Computed values

According to hybrid DFT (HSE06), a neutral Hg vacancy defect (v_Hg) (site 1 of 2) in ordered Mg0.5Hg0.5Se (P1, no. 1) (32-atom cell, from the pure elements) has a defect formation energy of 1.71 eV.
According to DFT (r2SCAN), neutral antisite Te on the Zn sublattice (Te_Zn) (site 2 of 3) in Cd4Zn3S5Te2 (R3m, no. 160) (42-atom cell, from the pure elements) has a defect formation energy of 2.82 eV.
According to OFR2, the neutral He interstitial (He_i) in Ti2VB2 (P4/mbm, no. 127) (30-atom cell, from the pure elements) (remark: doubtful: it includes the strain energy of another functional's geometry) has a defect formation energy of 2.98 eV.
According to hybrid DFT (HSE06), a neutral Te-on-Sc antisite (site 2 of 2) in Sc6As5Te (C2/m) (36-atom cell, from the pure elements) (remark: doubtful: it includes the strain energy of another functional's geometry) has a defect formation energy of 5.74 eV.